Computed values

HSE03 predicts that KLiCrO4 (space group I-4) (+2% biaxial strain in the (001) plane) has an electron effective mass of 3.71 m_e.